Simulation summary

Crystal, Symmetry, Theory, Remark, Energy of mixing from Pt3TeS2Se3 and Pt3TeO2Se3 in the Cm structure [meV/atom]
Pt₃TeSOSe₃, Cm, GGA-PBEsol, doubtful: it includes the strain energy of another functional's geometry, 16.68